According to r2SCAN+rVV10, (0001)-oriented wurtzite Al₀.₆₇Sc₀.₃₃N between shorted (110)-oriented molybdenum electrodes (8 cation planes thick, ordered alloy with zigzag chains of the rarer cation, bcc Mo strained to fit the film, single domain, with 1/3 F added for each outermost cation at its top interface, polarized toward the top interface, planes counted from the interface that the polarization points away from) (remark: not checked against measurements) has an electronic density of states D(EF) in cation layer 7 of 0.0058 per eV per cation and an electronic density of states D(EF) in cation layer 8 of 0.033 per eV per cation.
According to r2SCAN+rVV10, a shorted capacitor of tetragonal (P4mm) PbZr0.5Ti0.5O3 (001) between SrO-ended SrVO3(001) electrodes (17 cation planes thick, ending in (Zr,Ti)O2, ordered alloy, cubic perovskite SrVO3 strained to fit the film, abrupt single-domain model, planes counted from the interface that the polarization points away from) (remark: not checked against measurements) has an electronic density of states D(EF) in cation layer 7 of 6.1e-08 per eV per cation, an electronic density of states D(EF) in cation layer 8 of 6.6e-08 per eV per cation, an electronic density of states D(EF) in cation layer 9 of 1e-06 per eV per cation, an electronic density of states D(EF) in cation layer 10 of 2.5e-06 per eV per cation, an electronic density of states D(EF) in cation layer 11 of 3.1e-05 per eV per cation and an electronic density of states D(EF) in cation layer 12 of 0.00012 per eV per cation.
According to r2SCAN+rVV10, a short-circuited Mo(110)/Hf₀.₅Zr₀.₅O₂(001)/Mo(110) capacitor with a polar Pca2_1 film (8 cation planes thick, ordered alloy, bcc Mo strained to fit the film, abrupt single-domain model, polarization counted from cubic fluorite, polarized from bottom to top, with one added H atom between cation planes 3 and 4 from the bottom, one per 79 Å², neutral cell, planes counted from the interface that the polarization points away from) (remark: not checked against measurements) has an electronic density of states D(EF) in cation layer 7 of 0.0088 per eV per cation and an electronic density of states D(EF) in cation layer 8 of 0.16 per eV per cation.
At the r2SCAN+rVV10 level, (0001)-oriented wurtzite Al₀.₆₇Sc₀.₃₃N between shorted (111)-oriented platinum electrodes (8 cation planes thick, ordered alloy with zigzag chains of the rarer cation, fcc Pt strained to fit the film, abrupt single-domain model, with 1 N removed and 1 O added for each outermost cation at its top interface, polarized toward the top interface, planes counted from the interface that the polarization points away from) (remark: not checked against measurements) shows an electronic density of states D(EF) in cation layer 7 of 0.0024 per eV per cation and an electronic density of states D(EF) in cation layer 8 of 0.052 per eV per cation.
According to r2SCAN+rVV10, a shorted metal-ferroelectric-metal structure of Pca2_1 HfO₂(001) with O-terminated IrO₂(100) as top and bottom electrodes (8 cation planes thick, rutile IrO2 strained to fit the film, abrupt single-domain model, polarization counted from cubic fluorite, polarized from bottom to top, with one O moved from the film's outermost layer into the electrode at the top interface, one per 79 Å², neutral cell, planes counted from the interface that the polarization points away from) (remark: not checked against measurements; the electrode is strained by up to 5.1%; the film became distorted at an interface) has an electronic density of states D(EF) in cation layer 7 of 0.0027 per eV per cation and an electronic density of states D(EF) in cation layer 8 of 0.050 per eV per cation.
According to r2SCAN+rVV10, wurtzite Zn₀.₆₇Mg₀.₃₃O(0001) sandwiched between short-circuited Ti-terminated TiB₂(0001) electrodes (8 cation planes thick, ordered alloy with zigzag chains of the rarer cation, AlB2-type TiB2 strained to fit the film, single domain, planes counted from the interface that the polarization points away from) (remark: not checked against measurements; the electrode is strained by up to 7.3%; an interface reacted) has an electronic density of states D(EF) in cation layer 7 of 0.034 per eV per cation and an electronic density of states D(EF) in cation layer 8 of 0.089 per eV per cation.
At the r2SCAN+rVV10 level, a shorted capacitor of polar (Pca21) Hf0.5Zr0.5O2 (001) between W(110) electrodes (8 cation planes thick, ordered alloy, bcc W strained to fit the film, abrupt single-domain model, polarization counted from cubic fluorite, with Pt in place of the metal of the electrode's first plane at its top interface, polarized away from the top interface, planes counted from the interface that the polarization points away from) (remark: not checked against measurements; an electrode reconstructed) shows an electronic density of states D(EF) in cation layer 7 of 0.0085 per eV per cation and an electronic density of states D(EF) in cation layer 8 of 0.22 per eV per cation.